Computed values

transition-state theory on rev-vdW-DF2//r2SCAN+rVV10 predicts that the reaction [C5H7O2]* + Mo(MeCp)(CO)2(NO) → [C5H7O2]Mo(MeCp)(CO)(NO)* + CO (Mo(MeCp)(CO)2(NO) = dicarbonyl(methylcyclopentadienyl)(nitrosyl)molybdenum) at a full inhibitor layer of acetylacetone (enol) (bound by Hacac + NH2* → C5H7O2* + NH3; 3.4 per nm²), less one molecule per cell, on amorphous Si3N4 with 4.3 NH2 and 4.3 NH per nm² (1.16 nm² cell, gas at 10 Pa) (remark: not checked against measurements; an unconfirmed saddle; its edge-sharing tetrahedra may be unusually reactive; one patch of a glass that a learned potential made; the slab has a lower form; with estimated vibrations) has a Arrhenius activation energy of the reaction from the adsorbed state (250 °C) of 1.64 eV, a log10 of the rate constant of the reaction from the adsorbed state in s⁻¹ (250 °C) of -2.7, a log10 of the reverse rate constant in s⁻¹ (250 °C) of 5.8 and a log10 of the reaction probability per collision (250 °C) of -14.7. transition-state theory on r2SCAN+rVV10 predicts that the reaction MoF6 → MoF5* + F* at a full inhibitor layer of bis(dimethylamino)dimethylsilane (bound by SiMe2(NMe2)2 → SiC4H12N* + C2H6N*; 1.1 per nm²) on bare TiN(100) (1.78 nm² cell, gas at 10 Pa) (remark: not checked against measurements; from a constrained structure, not a true saddle; its electronic state is in doubt; with estimated vibrations) has a Arrhenius activation energy of the reaction from the adsorbed state (400 °C) of 0.80 eV, a log10 of the prefactor of the reaction from the adsorbed state in s⁻¹ (400 °C) of 13.2, a log10 of the rate constant of the reaction from the adsorbed state in s⁻¹ (400 °C) of 7.2, a log10 of the reverse rate constant in s⁻¹ (400 °C) of -3.8 and a log10 of the reaction probability per collision (400 °C) of 0.0. transition-state theory on r2SCAN+rVV10 gives the reaction [C6H6N]* + Hf(MeCp)2Me2 → Me* + [C6H6N]Hf(MeCp)2Me (Hf(MeCp)2Me2 = dimethylbis(methylcyclopentadienyl)hafnium) at a full inhibitor layer of aniline (bound by aniline + OH* → C6H6N* + H2O; 4.2 per nm²), less one molecule per cell, on a-HfO$_2$ with an OH site density of 6.7 sites/nm² (A = 1.19 nm², P = 10 Pa) (remark: not checked against measurements; from a constrained structure, not a true saddle; one patch of a glass that a learned potential made; with estimated vibrations) a Arrhenius activation energy of the reaction from the adsorbed state (250 °C) of 1.83 eV, a log10 of the prefactor of the reaction from the adsorbed state in s⁻¹ (250 °C) of 11.3, a log10 of the rate constant of the reaction from the adsorbed state in s⁻¹ (250 °C) of -6.3, a log10 of the reverse rate constant in s⁻¹ (250 °C) of -2.1 and a log10 of the reaction probability per collision (250 °C) of -17.7. transition-state theory on optB88-vdW//r2SCAN+rVV10 predicts that the reaction Ru(EtCp)2 → C14H17Ru* + H* (by C-H scission; Ru(EtCp)2 = bis(ethylcyclopentadienyl)ruthenium) at a full inhibitor layer of 1-hexyne (bound by BuCCH → C6H9* + ½ H2; 6.1 per nm²), less one molecule per cell, on clean (111) facet of Cu (A = 1.48 nm², P = 10 Pa) (remark: not checked against measurements; the inhibitors move aside, over an unknown barrier; with estimated vibrations) has a Arrhenius activation energy of the reaction from the adsorbed state (250 °C) of 2.55 eV, a log10 of the rate constant of the reaction from the adsorbed state in s⁻¹ (250 °C) of -10.7, a log10 of the reverse rate constant in s⁻¹ (250 °C) of 6.7 and a log10 of the reaction probability per collision (250 °C) of -20.4. transition-state theory on rev-vdW-DF2//r2SCAN+rVV10 gives the reaction Ru(EtCp)2 → C14H17Ru* + H* (by C-H scission; Ru(EtCp)2 = bis(ethylcyclopentadienyl)ruthenium) at a full inhibitor layer of butanal (bound by butanal → C4H7O* + ½ H2; 6.1 per nm²), less one molecule per cell, on clean (0001) facet of Co (A = 1.47 nm², P = 10 Pa) (remark: not checked against measurements; the reference layer relaxed to a lower form; with estimated vibrations) a Arrhenius activation energy of the reaction from the adsorbed state (250 °C) of 1.46 eV, a log10 of the rate constant of the reaction from the adsorbed state in s⁻¹ (250 °C) of -0.9, a log10 of the reverse rate constant in s⁻¹ (250 °C) of 9.8 and a log10 of the reaction probability per collision (250 °C) of -16.3. transition-state theory on optB88-vdW//r2SCAN+rVV10 predicts that the reaction O-H* + Ru(C6H6)(chd) → O-Ru(C6H6)(chd·H)* (Ru(C6H6)(chd) = (benzene)(1,3-cyclohexadiene)ruthenium) at a full inhibitor layer of bis(dimethylamino)dimethylsilane (bound by SiMe2(NMe2)2 + H* → SiC4H12N* + C2H7N; 0.7 per nm²) on methylated amorphous SiO2 (a model of SiOCH), with 2.8 Si-CH3 and 1.4 OH per nm² (1.45 nm² cell, gas at 10 Pa) (remark: not checked against measurements; a spectator ligand has slipped on or left its metal; one patch of a glass that a learned potential made; the slab may have a lower form; with estimated vibrations) has a Arrhenius activation energy of the reaction from the adsorbed state (250 °C) of 2.01 eV, a log10 of the rate constant of the reaction from the adsorbed state in s⁻¹ (250 °C) of -7.8, a log10 of the reverse rate constant in s⁻¹ (250 °C) of -1.8 and a log10 of the reaction probability per collision (250 °C) of -18.2. transition-state theory on rev-vdW-DF2//r2SCAN+rVV10 predicts that the reaction O-H* + MoCl5 → O-MoCl4* + HCl at a full inhibitor layer of dichlorodimethylsilane (bound by SiMe2Cl2 + H* → SiC2H6Cl* + HCl; 3.6 per nm²), less one molecule per cell, on a-Al$_2$O$_3$ with an OH site density of 7.2 sites/nm² (A = 1.11 nm², P = 10 Pa) (remark: not checked against measurements; one patch of a glass that a learned potential made; the slab has a lower form; with estimated vibrations) has a Arrhenius activation energy of the reaction from the adsorbed state (400 °C) of 1.15 eV, a log10 of the rate constant of the reaction from the adsorbed state in s⁻¹ (400 °C) of 3.1, a log10 of the reverse rate constant in s⁻¹ (400 °C) of 11.1 and a log10 of the reaction probability per collision (400 °C) of -10.3. transition-state theory on optB88-vdW//r2SCAN+rVV10 predicts that the reaction AlMe2(OiPr) → AlMe(OiPr)* + Me* (AlMe2(OiPr) = isopropoxodimethylaluminium) at a full inhibitor layer of (dimethylamino)trimethylsilane (bound by SiMe3(NMe2) → SiC5H14N* + ½ H2; 1.9 per nm²) on bare Ru(0001) (1.57 nm² cell, gas at 10 Pa) (remark: not checked against measurements; from a constrained structure, not a true saddle; the inhibitors move aside, over an unknown barrier; the top may be a constrained point on the way into the layer; with estimated vibrations) has a Arrhenius activation energy of the reaction from the adsorbed state (250 °C) of 1.11 eV, a log10 of the rate constant of the reaction from the adsorbed state in s⁻¹ (250 °C) of 2.3, a log10 of the reverse rate constant in s⁻¹ (250 °C) of 0.9 and a log10 of the forward rate per site in s⁻¹, ignoring the reverse reaction (250 °C) of -2.1. transition-state theory on optB88-vdW//r2SCAN+rVV10 predicts that the reaction Si-H* + HfCl4 → Si-Cl* + HfHCl3 on Si0.5Ge0.5(100)-(2×1), with one H on each dimer atom (1.22 nm² cell, gas at 10 Pa) (remark: r2SCAN+rVV10 missed its lab check on sticking probabilities; one random arrangement of the alloy) has a Arrhenius activation energy of the reaction from the adsorbed state (250 °C) of 1.12 eV, a log10 of the rate constant of the reaction from the adsorbed state in s⁻¹ (250 °C) of 1.3, a log10 of the reverse rate constant in s⁻¹ (250 °C) of 11.1 and a log10 of the reaction probability per collision (250 °C) of -10.3. transition-state theory on rev-vdW-DF2//r2SCAN+rVV10 gives the reaction O-H* + MoO2Cl2 → O-MoO2Cl* + HCl at a full inhibitor layer of 3-hexyne (bound by hexyne + H* → C6H11*; 2.7 per nm²), less one molecule per cell, on native oxide of molybdenum, modeled as amorphous MoO$_3$ with 4.1 OH per nm² (A = 1.46 nm², P = 10 Pa) (remark: not checked against measurements; from a constrained structure, not a true saddle; one patch of a glass that a learned potential made; the products lie above the transition state; with estimated vibrations) a Arrhenius activation energy of the reaction from the adsorbed state (400 °C) of 0.72 eV, a log10 of the rate constant of the reaction from the adsorbed state in s⁻¹ (400 °C) of 7.8 and a log10 of the reaction probability per collision (400 °C) of -6.3. transition-state theory on optB88-vdW//r2SCAN+rVV10 gives the reaction SiMe3(NMe2) → C5H14NSi* + H* (by C-H scission; SiMe3(NMe2) = (dimethylamino)trimethylsilane) on clean (110) facet of W (A = 1.13 nm², P = 10 Pa) (remark: r2SCAN+rVV10 missed its lab check on sticking probabilities) a Arrhenius activation energy of the reaction from the adsorbed state (250 °C) of 0.32 eV, a log10 of the rate constant of the reaction from the adsorbed state in s⁻¹ (250 °C) of 8.9, a log10 of the reverse rate constant in s⁻¹ (250 °C) of 0.7 and a log10 of the reaction probability per collision (250 °C) of -0.2. transition-state theory on optB88-vdW//r2SCAN+rVV10 gives the reaction [C4H9O3P]H* + MoCl5 → [C4H9O3P]MoCl4* + HCl at a full inhibitor layer of butylphosphonic acid (bound by BuPO3H2 + H* → PC4H10O3* + H2; 5.1 per nm²), less one molecule per cell, on H/Si(100)-(2×1) at one H per dimer atom (A = 1.18 nm², P = 10 Pa) (remark: not checked against measurements; from a constrained structure, not a true saddle; the true top may be higher; with estimated vibrations) a Arrhenius activation energy of the reaction from the adsorbed state (400 °C) of 0.75 eV, a log10 of the rate constant of the reaction from the adsorbed state in s⁻¹ (400 °C) of 7.1 and a log10 of the reaction probability per collision (400 °C) of -4.0. transition-state theory on HSE06-D3(BJ)//r2SCAN+rVV10 gives the reaction Ge-H* + SiH4 → Ge-SiH3* + H2 on Ge(100)-(2×1), with one H on each dimer atom (1.28 nm² cell, gas at 10 Pa) (remark: r2SCAN+rVV10 missed its lab check on sticking probabilities; other bonds change too) a Arrhenius activation energy of the reaction from the adsorbed state (250 °C) of 1.80 eV, a log10 of the rate constant of the reaction from the adsorbed state in s⁻¹ (250 °C) of -5.6, a log10 of the reverse rate constant in s⁻¹ (250 °C) of -9.8 and a log10 of the reaction probability per collision (250 °C) of -17.4. transition-state theory on ωB97M-V//r2SCAN+rVV10 gives the reaction O-H* + Ru(EtCp)2 → O-Ru(EtCp)* + EtCpH (Ru(EtCp)2 = bis(ethylcyclopentadienyl)ruthenium) at a full inhibitor layer of 3-hexyne (bound by hexyne + H* → C6H11*; 3.0 per nm²), less one molecule per cell, on hydroxylated monoclinic ZrO2(-111), with 4.5 bridging OH per nm² (1.33 nm² cell, gas at 10 Pa) (remark: not checked against measurements; the reference layer relaxed to a lower form; with estimated vibrations) a Arrhenius activation energy of the reaction from the adsorbed state (250 °C) of 2.20 eV, a log10 of the rate constant of the reaction from the adsorbed state in s⁻¹ (250 °C) of -8.7, a log10 of the reverse rate constant in s⁻¹ (250 °C) of 12.0, a Arrhenius activation energy of desorption of the gaseous product (250 °C) of 1.17 eV, a log10 of the rate constant of desorption of the gaseous product in s⁻¹ (250 °C) of 8.6 and a log10 of the reaction probability per collision (250 °C) of -22.1. transition-state theory on HSE06-D3(BJ)//r2SCAN+rVV10 gives the reaction [C2H3O2]* + MoCl5 → Cl* + [C2H3O2]MoCl4* at a full inhibitor layer of acetic acid (bound by AcOH + OH* → C2H3O2* + H2O; 5.7 per nm²) on wurtzite-type CoO(0001) surface with a bridging OH coverage of 5.7 nm⁻² (model of the native oxide of Co) (A = 1.40 nm², P = 10 Pa) (remark: not checked against measurements; from a constrained structure, not a true saddle; its electronic state is in doubt; the adsorbed precursor is ionized, so this holds only at about one per cell; with estimated vibrations) a Arrhenius activation energy of the reaction from the adsorbed state (400 °C) of 0.85 eV, a log10 of the rate constant of the reaction from the adsorbed state in s⁻¹ (400 °C) of 5.9 and a log10 of the forward rate per site in s⁻¹, ignoring the reverse reaction (400 °C) of -4.2. transition-state theory on rev-vdW-DF2//r2SCAN+rVV10 predicts that the reaction MoCp2H2 → MoH(C5H5)2* + H* (MoCp2H2 = bis(cyclopentadienyl)dihydridomolybdenum) at a full inhibitor layer of butanethiol (bound by BuSH → C4H9S* + ½ H2; 5.9 per nm²) on bare Mo(110) (1.54 nm² cell, gas at 10 Pa) (remark: not checked against measurements; from a constrained structure, not a true saddle; the inhibitors move aside, over an unknown barrier; the top may be a constrained point on the way into the layer; with estimated vibrations) has a Arrhenius activation energy of the reaction from the adsorbed state (250 °C) of 3.92 eV, a log10 of the rate constant of the reaction from the adsorbed state in s⁻¹ (250 °C) of -25.7 and a log10 of the reaction probability per collision (250 °C) of -40.4. transition-state theory on HSE06-D3(BJ)//r2SCAN+rVV10 predicts that the reaction O-H* + HfCl4 → O-HfCl3* + HCl on amorphous Ta2O5 with 4.7 OH per nm² (1.27 nm² cell, gas at 10 Pa) (remark: r2SCAN+rVV10 missed its lab check on sticking probabilities; a lower path may exist; one patch of a glass that a learned potential made; the slab has a lower form; with estimated vibrations) has a Arrhenius activation energy of the reaction from the adsorbed state (250 °C) of 0.65 eV, a log10 of the rate constant of the reaction from the adsorbed state in s⁻¹ (250 °C) of 7.3, a log10 of the reverse rate constant in s⁻¹ (250 °C) of 8.3 and a log10 of the reaction probability per collision (250 °C) of 0.0.